Compound  Symmetry  Case  Theory  Remark  Result
Mo3Si  No. 223  one excess Mo atom, on a Si site, having kicked out the Si atom  RPBE + dilute-defect thermodynamics  not checked against measurements  low-T effective defect formation energy, E_f^eff, for the on-stoichiometry crystal 7.28 eV
amorphous In-Ga oxide (In:Ga = 1:1)  -  O atom (neighbours In at 2.04 Å (which has 5 O), In at 2.07 Å (5 O), In at 2.10 Å (5 O); 2.58 Å from the defect) at an O vacancy (charge +2; the missing O was bonded to 3 In and 1 Ga; nearest metals In at 2.4 Å, In at 2.5 Å, Ga at 2.7 Å, In at 2.7 Å and Ga at 3.2 Å)  r²SCAN with a full core hole  such values missed their lab check; a learned potential made the glass; the structure isn't a minimum in HSE06  change in oxygen K-edge X-ray absorption onset energy from that of the same atom without the defect -0.41 eV; O K-edge absorption centroid shift relative to the same atom without the defect -0.15 eV
gaseous InEt2(hmds)  -  name: (bis(trimethylsilyl)amido)diethylindium (INCA-1)  G0W0@ωB97X-D3(BJ)//ωB97X-D3(BJ)  not checked against measurements  negative of the energy of occupied level 20 relative to vacuum, counted from the highest, degenerate levels grouped 22.8 eV; negative of the energy of occupied level 21 relative to vacuum, counted from the highest, degenerate levels grouped 22.9 eV; negative of the energy of occupied level 22 relative to vacuum, counted from the highest, degenerate levels grouped 23.5 eV; negative of the energy of occupied level 23 relative to vacuum, counted from the highest, degenerate levels grouped 23.7 eV; negative of the energy of occupied level 24 relative to vacuum, counted from the highest, degenerate levels grouped 23.9 eV; negative of the energy of occupied level 25 relative to vacuum, counted from the highest, degenerate levels grouped 24.2 eV
a-Hf2Si2O5N2  -  reaction Si-N + HBr → Si-Br + H-N of one molecule with one Si-N bond, at one 1.75 Å bond picked for a low transition state and as typical, with the attacked Si bonded to 2 O and 2 N, and the leaving N to 3 Si at angles of 110° and 120° to the bond, before the molecule comes  r²SCAN+rVV10  a learned potential made the glass  Bader charge on Si at the site of attack 3.15 e; net atomic charge of the leaving N from Bader analysis -2.30 e
splitting of the silicon model compound SiH(SiH3)F-SiH3 at the Si-Si bond by the OH⁻ anion in water  -  with 3 extra explicit water molecules and 1 M etchant, via an associative route  r²SCAN-D4/SMD//B3LYP-D4  this method missed its lab check  free energy of activation from the separated reactants to the first transition state at 25 °C (Si–O bond formation with 2 hydrogen transfers) 26.3 kJ mol⁻¹
a 4-atom Sn cluster on bare GaAs(110)  -  lowest heaped or upright form  r²SCAN+rVV10  -  minimum intra-cluster Sn-Sn bond length 2.98 angstrom; shortest distance to a surface Ga atom 2.66 angstrom; sum of the Bader charges of the cluster atoms 0.89 e; net Hirshfeld spin moment of the cluster 0.0 Bohr magnetons; adhesion energy from a single-point free-cluster reference at the supported geometry (positive if bound) 5.06 eV
Si dangling-bond defect of the Si_2O≡Si type near the interface of HfO2 on Si(001)  -  0.6 Å into the Si from interface 2, the lower (001) face of Si against HfO2, total charge 0, reaction: Si-H + HF → Si-F + H2  r²SCAN+rVV10  one path at one site in one model; not checked against measurements  forward activation energy 1.13 eV; activation energy of the reverse reaction 2.39 eV; reaction energy, ΔE -1.26 eV
gaseous TaCl3(OtBu)  -  name: (tert-butoxo)trichlorotantalum  binary-encounter-Bethe (BEB) theory on G0W0 levels//ωB97X-D3(BJ)  not checked against measurements  σ_ion (total, electron impact, 50 eV) 26.4 Å²; σ_ion (total, electron impact, 70 eV) 27.9 Å²; σ_ion (total, electron impact, 100 eV) 27.0 Å²; σ_ion (total, electron impact, 200 eV) 21.2 Å²; σ_ion (total, electron impact, 500 eV) 12.4 Å²; σ_ion (total, electron impact, 1000 eV) 7.48 Å²
tetragonal SrTiO3  I4/mcm  Os on Ti's site, net spin 3 μB at charge +1 and 2 μB at charge 0  DD-r²SCAN + one-dimensional multiphonon theory with HSE06 coupling  the carrier changes its orbital on the way; depends on the cell's size; may include a distortion of the host itself; other routes probably dominate; such values missed their lab check badly, and real capture can be far faster  direct MPE hole capture cross section at 300 K (initial charge 0) 2e-24 cm²
TiN(100) surface with one N atom 2.1 Å below it replaced by Al  -  -  BEEF-vdW on rescaled rev-vdW-DF2 geometries  the same calculation in rev-vdW-DF2 missed its lab check on pure metals; metastable, as a structure with a displaced host atom lies over 1 eV lower  E_f(Al_N) with μ_Al from bulk Al and μ_N = E(NH3, g) − 3/2 E(H2) 7.23 eV
ordered GeSe0.25S0.75  No. 2  Mg substituting for Ge, chemically ordered alloy, 2i position bonded to 3 sulfur atoms at 2.44 Å on average, referenced to the pure elemental phases  rev-vdW-DF2 with HSE06 band edges  not checked against measurements  defect formation energy with EF halfway between the VBM and CBM -1.50 eV; equilibrium charge state for a mid-gap Fermi level 0.00 e
amorphous In-Ga-O with In:Ga = 2:1  -  Ga atom (neighbours O at 1.84, 1.86, 1.87 and 2.18 Å; H at 2.05 Å; nearest metal Ga at 2.89 Å; 1.92 Å from the defect) at an O vacancy holding one H (charge 0; as H on metal; the missing O was bonded to 2 In and 2 Ga; nearest metals Ga at 1.9 Å, Ga at 2.1 Å, In at 2.2 Å, In at 2.6 Å and Ga at 3.4 Å)  HSE06 on r²SCAN geometries  not checked against measurements; a learned potential made the glass; the structure isn't a minimum in HSE06; it may ionize in a larger cell; this method's Ga and In couplings were 30 to 70% too small in two measured radicals; the isotropic part lacks core polarization; this form is never the stable one in HSE06  a_iso for ⁶⁹Ga 302 MHz; gallium-69 principal hyperfine value of least magnitude 286 MHz; principal value of A(⁶⁹Ga) with the second-largest magnitude 287 MHz; principal ⁶⁹Ga HFCC (largest in magnitude) 334 MHz